DFT results

We ran DFT (r2SCAN) on an O atom (neighbours Ga at 2.04 Å (which has 5 O), In at 2.05 Å (5 O), In at 2.18 Å (6 O); 2.61 Å from the defect) at interstitial H (charge -1; as H on metal; nearest metals Zn at 1.7 Å, Zn at 1.7 Å, In at 2.6 Å, Ga at 3.3 Å and Zn at 3.3 Å) in InGaZnO4 (amorphous) (remark: such values missed their lab check; a learned potential made the glass; usually not the lowest form at this charge) and found that its ¹⁷O C_Q is -4.82 MHz and its asymmetry parameter of the nuclear quadrupole interaction is 0.65.